DFT results

At the DFT-r2SCAN level, Rb10SrSn12 (No. 217) (at 300 K) shows a frequency below which heat is carried (50%) of 15 cm-1 and a frequency below which heat is carried (90%) of 42 cm-1. According to DFT-r2SCAN, ZnAs (P-1) (at 300 K) has a frequency below which heat is carried (50%) of 47 cm-1 and a frequency below which heat is carried (90%) of 126 cm-1. At the DFT-r2SCAN level, BaScS2F (No. 123) (at 300 K) shows a frequency below which heat is carried (50%) of 122 cm-1 and a frequency below which heat is carried (90%) of 284 cm-1. At the DFT-r2SCAN level, rock salt sodium hydride (at 300 K) shows a frequency below which heat is carried (50%) of 125 cm-1 and a frequency below which heat is carried (90%) of 181 cm-1. At the DFT-r2SCAN level, NaLa(CO3)2 (No. 26) (at 300 K) shows a frequency below which heat is carried (50%) of 53 cm-1 and a frequency below which heat is carried (90%) of 162 cm-1. At the r2SCAN+rVV10 level, RbSc5Te8 (No. 12) (at 300 K) shows a frequency below which heat is carried (50%) of 41 cm-1 and a frequency below which heat is carried (90%) of 166 cm-1. According to DFT-r2SCAN, BaAuSeF (No. 67) (at 300 K) has a frequency below which heat is carried (50%) of 27 cm-1 and a frequency below which heat is carried (90%) of 111 cm-1. According to DFT-r2SCAN, Na3VO3S (No. 161) (at 300 K) has a frequency below which heat is carried (50%) of 49 cm-1 and a frequency below which heat is carried (90%) of 188 cm-1. At the r2SCAN+U level, InGeWO6 (No. 102) (at 600 K) shows a frequency below which heat is carried (50%) of 76 cm-1 and a frequency below which heat is carried (90%) of 202 cm-1. According to DFT-r2SCAN, CuSeO4·H2O (No. 2) (at 300 K) has a frequency below which heat is carried (50%) of 52 cm-1 and a frequency below which heat is carried (90%) of 154 cm-1. According to DFT-r2SCAN, YBiMg2O6 (No. 146) (at 300 K) has a frequency below which heat is carried (50%) of 62 cm-1 and a frequency below which heat is carried (90%) of 117 cm-1. At the DFT-r2SCAN level, Sr2BN2Br (R-3m) (at 600 K) shows a frequency below which heat is carried (50%) of 66 cm-1 and a frequency below which heat is carried (90%) of 139 cm-1. According to DFT-r2SCAN, SrScO(BO3) (No. 62) (at 300 K) has a frequency below which heat is carried (50%) of 74 cm-1 and a frequency below which heat is carried (90%) of 195 cm-1. At the DFT-r2SCAN level, BaZnO2 (barium zincate) (No. 63) (at 300 K) shows a frequency below which heat is carried (50%) of 51 cm-1 and a frequency below which heat is carried (90%) of 172 cm-1. According to DFT-r2SCAN, YbVO4 (I41/amd) (at 600 K) has a frequency below which heat is carried (50%) of 65 cm-1 and a frequency below which heat is carried (90%) of 318 cm-1. According to r2SCAN+rVV10, Sr5As4 (Cmce) (at 600 K) has a frequency below which heat is carried (50%) of 38 cm-1 and a frequency below which heat is carried (90%) of 118 cm-1.